Computed values

Formula; Symmetry; Functional; Theoretical band-gap energy [eV]
Cd2SCl2; P-3m1; r²SCAN+D4; 2.45
Ag2GeWO6; R-3, no. 148; r2SCAN; 2.29